We ran the learned potential PET-OMATPES (at r2SCAN+U's structures) on Cr2P2O7 (C2/m, no. 12) and found that its signed distance above the hull of other stoichiometries by a machine-learned interatomic potential is 68 meV per atom and its residual pressure from a machine-learned potential at the DFT-optimized cell is -1.6 GPa.